formula & space group & system & theory & remark & result \\
\hline
Ti2TaCo7Pt2 & P2/m & Cu substituting for Co (next to 8 Co, 2 Ta and 2 Ti), 1 in 14 & r²SCAN & - & D(E) averaged from about 0.4 eV below to about 0.4 eV above E$_{F}$ 0.552 states/eV per atom; spin polarisation in the vicinity of the Fermi level -79.16 %; M$_{tot}$ per cell 9.122 Bohr magnetons; largest local spin magnetic moment μ$_{spin}$ 1.353 Bohr magnetons \\
trigonal Cd$_{6}$STe$_{5}$ & #156 & gallium-on-cadmium substitution (site 4 of 6), 1 out of 18 & GGA-PBEsol & doubtful & substitutional energy 0.78 eV \\